1. MgIrCu2 (space group P4/mmm): PET-OMat-S (machine-learned potential) elastic constant C44 101.6 GPa, Poisson's ratio (Hill average) 0.317, longitudinal speed of sound in a polycrystal 4.568 km/s, transverse speed of sound in a polycrystal 2.364 km/s, elastic Debye temperature 329.9 K